Computed values

formula  space group  case  theory  remark  result
W(110) whose terrace holds 3.5 O atoms per nm²  -  etch step *WO2 + *O → WO3(g) (the W is an adatom, and takes O from the terrace), in-plane supercell area: 1.13 nm2  rev-vdW-DF2//r2SCAN+rVV10  not checked against measurements  activation barrier 0.75 eV; reverse barrier (from the adsorbed products) 0.17 eV; overall barrier (largest rise from any state to a later one, desorption included) 6.49 eV
dissociative (e,2e) ionization of gas-phase W(CO)₅(OH₂) to CO⁺ and neutral W(CO)₄(OH₂)  -  -  PBE0-D3(BJ)//ωB97X-D3(BJ)  not checked against measurements  thermochemical threshold energy at 0 K 15.76 eV
hydrogen-terminated Si(110) surface  -  reaction BH3(g) + H* → BH2* + H2(g) (exchange with a surface group; the two bonds swap partners) at a surface Si atom, 1.25 nm² simulation cell  ωB97M-V//r2SCAN+rVV10 with a CCSD(T) cluster correction  not checked against measurements; a higher saddle may lie on the way; no saddle was found  activation barrier (from the adsorbed state) 0.73 eV
CHNH₂(a) → CNH₂(a) + H(a) on the Si-terminated (110) face of Mo₃Si  -  -  harmonic transition-state theory on r2SCAN+rVV10//rev-vdW-DF2  the same calculation in rev-vdW-DF2 missed its lab check on barriers  log10 of the forward rate constant in s⁻¹ (200 °C) 3.2; log10 of the forward rate constant in s⁻¹ (300 °C) 5.0; log10 of the forward rate constant in s⁻¹ (400 °C) 6.3; log10 of the backward rate constant in s⁻¹ (300 °C, per site at unit coverages) 9.4
Si adlayer on the Ru(10-11) surface  -  periodic surface cell of 0.93 square nanometres  optB88-vdW//rev-vdW-DF2  -  mean formation energy per adsorbate (1.1 per nm², against SiH4(g) and H2(g)) -1.90 eV; mean formation energy per adsorbate (4.3 per nm², against SiH4(g) and H2(g)) -1.76 eV; mean formation energy per adsorbate (7.6 per nm², against SiH4(g) and H2(g)) -1.45 eV; mean formation energy per adsorbate (9.7 per nm², against SiH4(g) and H2(g)) -1.28 eV; mean formation energy per adsorbate (11.9 per nm², against SiH4(g) and H2(g)) -1.16 eV; mean formation energy per adsorbate (15.1 per nm², against SiH4(g) and H2(g)) -1.02 eV
the gas-phase ligand exchange SiH3N(CH3)2 + AlH3 → SiH4 + AlH2(N(CH3)2)  -  -  ωB97X-D3(BJ)  -  Si-N distance (reacting bond in the first reactant) 1.72 Å; Si-N Mayer bond order (reacting bond in the first reactant) 1.11; Hirshfeld charge on the Si in the first reactant 0.34 e; Al-H distance (reacting bond in the second reactant) 1.59 Å; Al-H Mayer bond order (reacting bond in the second reactant) 0.95; Hirshfeld charge on the Al in the second reactant 0.49 e
removal of one hydrogen atom from an isolated RuHCl₂ molecule to leave RuCl₂  -  -  B2GP-PLYP-D3(BJ)//ωB97X-D3(BJ)  not checked against measurements  bond dissociation energy at 0 K 2.22 eV
hydroxylated α-cristobalite SiO₂(101) with 4.9 single silanols per nm²  -  reaction O-SiMe3* + SiH2Cl2 → O-SiH2Cl* + SiMe3Cl (inhibitor's displacement; following O-H* + SiMe3(NMe2) → O-SiMe3* + HNMe2; the grafted Si is bonded to one O of the surface), 1.63 nm² simulation cell  ωB97M-V//r2SCAN+rVV10  not checked against measurements  activation barrier (from the adsorbed state) 2.22 eV; transition-state energy (relative to the separated reactants) 1.75 eV; overall barrier (largest rise from any state to a later one, desorption included) 2.22 eV
4H-silicon carbide  -  chlorine–vacancy defect pair (ClC–VC), 4H polytype, charge state +2, S = 1/2, both on quasi-cubic C sites, approximately C1 symmetry  HSE06 hybrid DFT  -  net spin on all the C atoms 0.35 electrons; net spin on all the Cl atoms 0.00 electrons; net spin on all the Si atoms 0.66 electrons
transition state of the gas-phase ligand exchange Rh(acac)(cod) + BH3 → RhH(cod) + BH2OC(CH3)(CHC(CH3)(O))  -  singlet path, step 2 of 2; acac: acetylacetonate, cod: 1,5-cyclooctadiene  ωB97X-D3(BJ)  -  magnitude of the imaginary frequency 75 cm-1; Rh-B distance (additional bond between the two reactants) 2.18 Å; Rh-B Mayer bond order (additional bond between the two reactants) 0.33; Rh-H distance (additional bond between the two reactants) 2.18 Å; Rh-H Mayer bond order (additional bond between the two reactants) 0.13; total Hirshfeld charge on the first reactant's atoms 0.22 e
MoNF₅ on β-Mo₂N(001) with both Mo and N atoms in the terminating layer  -  -  rev-vdW-DF2  this method missed its lab check  formation energy (against Mo(s), HF(g), NH3(g) and H2(g)) -5.10 eV
Zn₅Ca  P6/mmm  r2SCAN-relaxed structure  PBEsol + Boltzmann transport with a constant mean free path  the same calculation in r2SCAN missed its lab check  ordinary weak-field Hall coefficient at 295 K (negative if electron-like) (field along a) 1.64 ×10⁻¹⁰ m³/C; ordinary weak-field Hall coefficient at 295 K (negative if electron-like) (field along c) 0.152 ×10⁻¹⁰ m³/C; ordinary weak-field Hall coefficient at 295 K (negative if electron-like) (averaged over directions) 1.14 ×10⁻¹⁰ m³/C
gaseous CFClI2  -  name: chlorofluorodiiodomethane  ωB97X-D3(BJ)  -  C-F distance 1.349 Å; C-Cl distance 1.754 Å; C-I distance (center to ligand) 2.129 Å; Cl-C-F angle 108 degrees; smallest Cl-C-I angle 110 degrees; largest Cl-C-I angle 111 degrees
atomic oxygen on bare m-ZrO₂(-111)  -  coverage of 0.75 × 10¹⁴ cm⁻²  r2SCAN+rVV10  not checked against measurements  adsorption energy (negative if bound) -2.77 eV; adsorption energy (against half a free O2 molecule) 0.07 eV
oxygen vacancy after NH addition in the near-interface region of an all-amorphous SiO₂-on-InGaZnO₄ stack (model #2)  -  within non-crystalline InGaZnO₄, 2.3 Å from interface no. 1  HISS  one site in one model; the defect moves or rebonds away from this site; an unsure charge correction; a lower structure may be missing; not checked against measurements  binding energy (positive if bound) relative to a free NH radical (Fermi level at the CBM of amorphous InGaZnO4) 4.45 eV
Mo(cyclo[CCHCHCHCHCH])(ads) on molybdenum (111)  -  -  rev-vdW-DF2  -  shortest bond from adsorbate Mo to surface Mo 2.51 Å; shortest bond from adsorbate C to surface Mo 2.16 Å; longest C-C bond length within the adsorbate 1.46 Å; longest Mo-C bond length within the adsorbate 2.50 Å